First-principles data

Compound	Space group	Case	Functional	Remark	Result
palladium bromide	R-3m, #166	-	DFT (r2SCAN)	-	electronic density of states near the Fermi level (within about 0.2 eV) 1.660 states/eV per atom; average Fermi velocity 2.299 10⁵ m/s
ordered W0.5Mo0.5	P21/m, #11	-	DFT (PBE)	-	electronic density of states near the Fermi level (within about 0.2 eV) 0.515 states/eV per atom; average Fermi velocity 7.392 10⁵ m/s
GePbCSn	P-4m2, #115	-2.4% isotropic strain within the (001) plane	DFT (LDA)	doubtful	electronic density of states near the Fermi level (within about 0.2 eV) 0.226 states/eV per atom
InAl2BSb4	P3m1	-	DFT (LDA)	-	electronic density of states near the Fermi level (within about 0.2 eV) 0.091 states/eV per atom
Ti4C3N	Pm-3m	-	DFT (PBEsol)	-	electronic density of states near the Fermi level (within about 0.2 eV) 0.219 states/eV per atom
MgScPtSi	P63mc, #186	-3% uniaxial deformation along [1-100]	DFT (r2SCAN)	-	electronic density of states near the Fermi level (within about 0.2 eV) 0.288 states/eV per atom
HfNbC2	P4/mmm, #123	+4.5% isotropic strain within the (001) plane	DFT (PBEsol)	-	electronic density of states near the Fermi level (within about 0.2 eV) 0.305 states/eV per atom; average Fermi velocity 6.995 10⁵ m/s; strain energy Es 86.37 meV/atom; average in-plane stress (tensile positive) 23.44 GPa
HfWSiPd	Pmmm, #47	-	DFT (PBE)	-	electronic density of states near the Fermi level (within about 0.2 eV) 0.553 states/eV per atom; average Fermi velocity 3.319 10⁵ m/s; G_VRH 70.92 GPa; Young's modulus (Voigt–Reuss–Hill average) 188.7 GPa; Poisson's ratio νH in the Hill approximation 0.330; aggregate compressional wave velocity VP 4.677 km s⁻¹
Lu2Sc2Si3	P-6m2, #187	6 GPa	PW91	-	electronic density of states near the Fermi level (within about 0.2 eV) 0.656 states/eV per atom
YRh2Si2	I4/mmm, #139	4 GPa	DFT (r2SCAN)	-	electronic density of states near the Fermi level (within about 0.2 eV) 0.394 states/eV per atom
cubic barium bismuthate	Fm-3m, #225	-	rev-vdW-DF2	-	electronic density of states near the Fermi level (within about 0.2 eV) 0.075 states/eV per atom
RuCo5Ni	Cm	+2.4% uniaxial strain along [010]	vdW-DF-cx	-	electronic density of states near the Fermi level (within about 0.2 eV) 1.503 states/eV per atom; electron spin polarization in an energy window around EF -35.58 %; maximum local spin moment 1.685 μ_B
ThFe2	Fd-3m, #227	9 GPa	LDA (VWN)	-	electronic density of states near the Fermi level (within about 0.2 eV) 1.453 states/eV per atom; electron spin polarization in an energy window around EF -50.84 %; maximum local spin moment 1.575 μ_B
WAl2	Fm-3m, #225	-	revTPSS	-	electronic density of states near the Fermi level (within about 0.2 eV) 1.125 states/eV per atom; average Fermi velocity 3.850 10⁵ m/s
Nb2ZrO6	Immm	-	DFT (PBEsol)	-	electronic density of states near the Fermi level (within about 0.2 eV) 0.993 states/eV per atom
WSiC2	P3m1, #156	+2.25% isotropic strain within the (0001) plane	DFT (PBE)	-	electronic density of states near the Fermi level (within about 0.2 eV) 0.251 states/eV per atom; average Fermi velocity 4.674 10⁵ m/s; strain energy Es 16.49 meV/atom; average in-plane stress (tensile positive) 9.729 GPa